Formula & Space group & System & Theory & Remark & Electron affinity (EA) [eV] & experiment \\
\hline
orthorhombic Ag2SnSSe2(010) surface & Cmc21, orthorhombic & t_film = 10.9 Å & r2SCAN+rVV10 & - & 4.8 & - \\
monoclinic ordered Sn0.5Ge0.5Se0.625Te0.375 & Pm, monoclinic & nanosheet, 2-layer & HSE06 & doubtful & 3.7 & - \\
InAl2BAs4 & R3m & (11-20) surface, 5.9 Å film & HSE12 & - & 4.4 & - \\
Mg2AgInS4 & Cm & (010) surface, 8.1 Å film & PBEsol & - & 4.2 & - \\
monoclinic IrAsTe(001) surface & P21/c, monoclinic & t_film = 9.3 Å & r2SCAN & - & 4.6 & - \\
orthorhombic BaAg2Te2(010) surface & Pnma, orthorhombic & t_film = 6.9 Å & mBEEF & - & 3.1 & - \\
monoclinic ordered Cd0.8Hg0.2S0.8Te0.2(010) surface & Cm, monoclinic & t_film = 4.2 Å & HISS & - & 3.4 & - \\
monoclinic In6PSb5(110) surface & C2/m, monoclinic & t_film = 7.9 Å & HSE06 & doubtful: this k-mesh is coarse for a metal & 3.9 & - \\
monoclinic Al2O3(010) surface & C2/c, monoclinic & t_film = 5.7 Å & HSE06 & - & 3.1 & Al2O3 (amorphous): electron affinity 3 eV \\
KInSbH & R3m & (11-20) surface, 6.8 Å film & HISS & - & 3.2 & - \\
KIrF6 & R-3m & (11-20) surface, 11.4 Å film & HSE06 & - & 7.0 & - \\
monoclinic K2Se5(010) surface & C2/m, monoclinic & t_film = 12.4 Å & LDA & - & 3.8 & - \\
orthorhombic Al2BP3(100) surface & Imm2, orthorhombic & t_film = 3.6 Å & LDA & - & 4.1 & - \\
orthorhombic Pb3CdS4(100) surface & Imm2, orthorhombic & t_film = 4.1 Å & optB88-vdW & - & 2.9 & - \\
HfNH & F-43m & (110) surface, 10.4 Å film & sX-LDA & - & 2.8 & - \\
AgBS2 & - & (001) surface slab, film thickness ~9 Å, plane indexed on the ordered lattice, Te replacing the outermost S atoms & HSE06 & - & 3.8 & - \\
Cs2Li3At5 & C2/m & (010) surface, 7.2 Å film & HSEsol & - & 2.0 & - \\
BaMgS2 & - & (001) surface slab, film thickness ~9 Å, plane indexed on the ordered lattice, Pb replacing the outermost Ba atoms & LDA & - & 4.2 & - \\
orthorhombic Na3Ca2TaO6(001) surface & Fddd, orthorhombic & t_film = 4.9 Å & PBEsol & - & 1.3 & - \\
SrSn2Te3 & P-3m1 & (11-20) surface, 11.3 Å film & r2SCAN & - & 3.5 & - \\
triclinic Pb2AuI7(100) surface & P-1, triclinic & t_film = 12.9 Å & HSE06 & - & 4.8 & - \\
tetragonal Pb3Sn2S3Se2(110) surface & I4mm, tetragonal & t_film = 11.8 Å & sX-LDA & - & 3.4 & - \\
trigonal YF3(0001) surface & P-3c1, trigonal & t_film = 6.9 Å & PBEsol & - & 1.6 & - \\
monoclinic Ba2Si3O8(100) surface & P21/c, monoclinic & t_film = 12.4 Å & vdW-DF2 & - & 2.2 & - \\
ordered Mg0.25Zn0.75Te & - & (11-20) surface slab, thickness of about 11 Å, with substitution of the outermost Te by S & HSE06 & - & 2.9 & - \\
ZrSHBr & - & neutral Br vacancy in a sheet, 48-atom cell & HISS & doubtful & 5.3 & - \\
NaLiZnTe2 & P3m1 & (11-20) surface, 11.0 Å film & MS-B86bl & - & 2.9 & - \\
monoclinic Ba2GeO2Te2(010) surface & P21/m, monoclinic & t_film = 12.8 Å & HSE12s & - & 3.4 & - \\
Cd4ZnS4Se & Imm2 & (010) surface, 4.1 Å film & r2SCAN+D3(BJ) & - & 3.6 & - \\
rhombohedral ordered LiMg0.5Zn0.5N(11-20) surface & R3m, rhombohedral & t_film = 5.2 Å & SCAN+rVV10 & - & 3.0 & - \\
monoclinic Cs2Al2P2S(010) surface & C2/m, monoclinic & t_film = 4.0 Å & r2SCAN & - & 1.3 & - \\
orthorhombic In2TiO3(100) surface & Pnma, orthorhombic & t_film = 12.0 Å & HSE06 & - & 3.0 & - \\